Computed values

amorphous InGaZnO$_{4}$ (a-InGaZnO$_{4}$), O atom (bonded to 1 In, 1 Ga and 2 Zn at 1.93 to 2.15 Å), quenched sample no. 3, free of defects by LAK on r2SCAN geometries (remark: such values missed their lab check; a learned potential made the glass) -> quadrupole coupling C_Q of ¹⁷O 2.56 MHz